Ti(N(CH3)2)2Cl2 adsorbed on Si-terminated C54-TiSi2(111) precovered with 8.8 Cl per nm², slab area 1.36 × 10⁻¹⁴ cm² per cell | rev-vdW-DF2 (remark: this method missed its lab check on clean surfaces; the surface itself rearranges; the layer rearranges into a lower form than its reference; the search may have missed a lower arrangement of the layer; may include a further rebuilding of the surface) | E_ads (negative if bound) -0.55 eV
NH3 adsorbed on the (111) surface of Rh precovered with 2.5 Me-amd per nm², 1.57 nm² cell, Me-amd: N,N'-dimethylacetamidinate | RPBE//rev-vdW-DF2 (remark: the same calculation in rev-vdW-DF2 missed its lab check on clean surfaces) | E_ads (negative if bound) -0.05 eV